Simulation summary

The (100) surface plane of WMoSi4 [C2/m, #12] (15.8 Å thick film) was studied in WC (remark: doubtful: it includes the strain energy of another functional's geometry), where its γ_surf equals 2.62 J/m².

The (0001) surface of Co3Ga [P63/mmc] (6.1 Å film) was studied in r2SCAN (remark: doubtful: it includes the strain energy of another functional's geometry), where its γ_surf equals 1.48 J/m².

Within LDA, the (001) surface of alpha-cristobalite GeO2 [P41212] (11.0 Å film) is found to have a γ_surf of 1.79 J/m².

Within MACE-MPA-0 (machine-learned potential), the (100) surface plane of Hf2Si [I4/mcm, #140] (9.7 Å thick film) is found to have a γ_surf of 2.46 J/m².

Within MACE-MPA-0 (machine-learned potential), the (110) surface plane of NbRu2Al [P4/mmm, #123] (11.0 Å thick film) is found to have a γ_surf of 2.13 J/m².

Within PBE, the (11-20) surface plane of alpha-LiAlO2 (7.1 Å thick film) is found to have a γ_surf of 2.04 J/m².

Within r2SCAN, the (001) surface plane of In2O3 [C2/c, #15] (7.9 Å thick film) (remark: doubtful: it includes the strain energy of another functional's geometry) is found to have a γ_surf of 0.96 J/m².

Within PBE, the (101) surface of Hf2Ga [I4/mcm] (10.4 Å film) is found to have a γ_surf of 1.81 J/m².